1. Cd6SSe2Te3 [P3m1]: GLLB-SC direction-averaged hole mass mh (harmonic mean) 0.269 m_0
2. PdTaGeSi [Pmn2₁]: HSE12 average DOS within approximately ±0.2 eV of the Fermi level 0.343 states/eV per atom
3. Al₂Ga₂SrBa [P4mm]: BEEF-vdW (remark: doubtful) average DOS within approximately ±0.2 eV of the Fermi level 0.204 states/eV per atom
4. Al₃GaCu₄ [P4/mmm]: AM05 theoretical band gap 0.0 eV
5. ZnMg₃O₄ [Pm]: r²SCAN formation enthalpy -2.6 eV atom⁻¹
6. CdCs₂Te₂ [Ibam]: PET-MAD-S 1.6 (machine-learned potential) lowest Γ-point phonon frequency excluding acoustic modes (imaginary reported as negative) 39.67 cm-1
7. Zn₄CdSe₅ [R3m], -2.25% equibiaxial strain in (0001): Stillinger-Weber (force field) E(ε) − E(0) 8.964 meV atom⁻¹, average in-plane stress (σxx + σyy)/2 (tensile > 0) -2.646 GPa
8. CsMg2Cd2As3 [Pmmm], on the lattice of CsMg2Zn2As3: HSE06 theoretical band gap 1.1 eV